- Cs$_2$MoOF$_5$ (I4mm): PBEsol mean atomic volume 20.8 Å3/atom
- Ir3Pt2Ni (P-1): HSE06 mean atomic volume 13.9 Å3/atom
- Fr2LiYAt6 (I4/mmm): CAM-B3LYP calculated widest DOS gap near the Fermi level E$_F$ 6.003 eV, calculated occupied-unoccupied gap 6.003 eV
- Ba$_2$SrCaTe$_4$ (P2/m): r2SCAN+rVV10 calculated widest DOS gap near the Fermi level E$_F$ 1.843 eV, calculated occupied-unoccupied gap 1.843 eV